DFT results

Task: estimate the DFT (LDA) result for potassium copper fluoride (KCuF$_3$) (Pm$\bar{3}$m).
Answer: heat of formation -2.41 eV atom⁻¹